Calculated properties

compound	symmetry	functional	remark	energy of mixing from In2Sc3N5 and In2Sc3P5 in the C2/m structure [meV/atom]
In2Sc3P4N	Cm	r2SCAN meta-GGA	doubtful: the cell and its end members may not have kept one structure	88.69